First-principles data

[r²SCAN] trigonal LiPd₂GaO₆ in No. 162: calculated band gap = 1.99 eV
[r²SCAN] Na2Li2Si3O8 in I-4: formation energy = -2.63 eV/atom
[GGA-PBE] tetragonal ScNbCo₂Sb₂ in No. 122: formation energy = -0.63 eV/atom
[GGA-PBE] monoclinic BaMn₃S₄ in No. 13: magnetic moment = 0.00 μB/atom
[r²SCAN] tetragonal Mn₂Ni₄ZnAl in No. 123: magnetic moment = 1.25 μB/atom
[r²SCAN] cubic TlBa₂NbO₆ in No. 225: magnetic moment = 0.00 μB/atom
[HSE] rhombohedral La₂GeBr₂ in No. 166: calculated band gap = 0.71 eV
[HSEsol] mohite (dicopper tin trisulfide): calculated least direct gap = 0.75 eV, density = 4.83 g/cm³, energy above competing phases = -20 meV/atom [lab value: density = 4.708 g/cm³ (monoclinic, single crystal, X-ray density)]